Simulation summary

With PET-OMat-S (machine-learned potential), we obtain for a substitutional Te impurity at the Br site (TeBr) (site 2 of 2) in KTl2Br3 (C2/m) (substituted fraction x = 1/15) a substitution energy of 2.32 eV.